Compound  Symmetry  Case  Method  Remark  Result
YHfNi$_2$Al$_4$ intermetallic  Amm2, No. 38  (010) surface, thickness t = 10.1 Å  HSE06 hybrid DFT  -  computed band gap 0.00 eV
AcZn2VN4  I-42m  neutral N vacancy, 32-atom cell, from the pure elements  HSE06 hybrid DFT  doubtful: it includes the strain energy of another functional's geometry  formation energy 2.42 eV
SScSe  P$\bar{1}$, No. 2  (100) surface, thickness t = 3.7 Å  HSE06 hybrid DFT  -  surface energy 0.54 J/m²
AgIn$_3$IrPdY$_3$  P3, No. 143  -  r2SCAN meta-GGA  -  density of states within about 0.4 eV of the Fermi level 0.516 states/eV per atom
Y2MnPt3Si4  P-4m2  Mg substituting for Mn, 1 in 4  PET-OMat-S (machine-learned potential)  -  substitution energy 0.00 eV
magnesium lead sulfide MgPbS$_2$  R$\bar{3}$m, No. 166  (11$\bar{2}$0) surface, thickness t = 5.8 Å  HSE06 hybrid DFT  -  electron affinity 3.68 eV
ThSi2-type Si$_2$Y  -  (110) surface, thickness t = 11.1 Å  r2SCAN meta-GGA  -  density of states within about 0.2 eV of the Fermi level 0.450 states/eV per atom
magnesium lanthanum germanide Mg$_6$La$_2$Ge$_3$  -  (10$\bar{1}$0) thin film, film thickness ~7 Å, plane indexed on the ordered lattice  GGA-PBEsol  -  lattice constant a 4.333 Å; lattice constant b 8.196 Å; mean distance to the nearest neighbour 2.777 Å; height between the outermost atoms 5.378 Å